First-principles data

When Cu2CoSn3S8 in R-3m is calculated with r²SCAN, the site-resolved magnetic moment (Cu) is -0.03 Bohr magnetons and the site-resolved magnetic moment (Co) is 1.20 Bohr magnetons. When barium aluminum thorium oxide (Ba$_{3}$Al$_{2}$ThO$_{8}$) in P$\bar{3}$m1 is calculated with r²SCAN, the n-type DOS effective mass is 0.50 mₑ, the N$_{c}$ at 300 K is 8.8e+18 cm⁻³, the spacing of the two lowest CBs is 0.17 eV, the m$_{h}$* is 5.5 mₑ, the hole density-of-states effective mass is 8.0 mₑ and the effective density of states in the valence band at 300 K is 5.7e+20 cm⁻³. When sodium uranium oxide (Na$_{6}$UO$_{6}$) in R$\bar{3}$ is calculated with r2SCAN shifted to the HSE06 gap, the long-wavelength index of refraction is 1.73, the electronic contribution to the dielectric constant is 2.98, the refractive index at 589 nm is 1.76, the double refraction at long wavelengths is 0.016, the birefringence at 589 nm is 0.017 and the reciprocal dispersive power is 29. We ran r²SCAN on the Sc-Mg-Zr compound Sc$_{4}$Mg$_{2}$Zr in Cmmm and found that its Mg–Mg nearest-neighbor distance is 3.10 angstrom, its Sc–Sc nearest-neighbor distance is 3.22 angstrom and its Zr–Zr nearest-neighbor distance is 3.22 angstrom.